First-principles data

compound & system & method & remark & result \\
\hline
Si(001)-(2×1)-H surface with SB steps (unrebonded) & reaction SiH3(g) + H* → SiH4(g) (abstraction by a radical) at a surface Si atom at a step's edge, 4.73 nm² supercell & RPBE//r²SCAN+rVV10 & r2SCAN+rVV10 missed its lab check on barriers; a barrierless path may exist; the surface has already gained unpaired spins & activation barrier relative to the adsorbed state 0.19 eV; overall energy barrier including desorption (largest rise from any state to a later one) 0.20 eV \\
α-cristobalite SiO$_2$(101) with a single-silanol surface concentration of 4.9 × 10¹⁴ cm⁻² & reaction O-AlCl2* + OH → O-AlCl(OH)* + Cl (ligand's substitution by a radical; following O-H* + AlCl3 → O-AlCl2* + HCl; the grafted Al is bonded to one O and one OH of the surface), cell area 1.63 nm² & r²SCAN+rVV10 & not checked against measurements; an electron probably moves on adsorption; the surface has already gained unpaired spins & energy barrier relative to the adsorbed reactants 0.22 eV; overall energy barrier including desorption (largest rise from any state to a subsequent one) 0.55 eV \\
β-Si3N4(0001) with 6.0 OH and 6.0 NH per nm² & reaction OH* + Hacac → acac* + H2O (Hacac = acetylacetone (enol)), 1.50 nm² cell & optB88-vdW//r²SCAN+rVV10 & r2SCAN+rVV10 missed its lab check on barriers; the slab has a lower form & activation energy from the adsorbed state 2.11 eV; E$_{TS}$ relative to the separated reactants 1.22 eV \\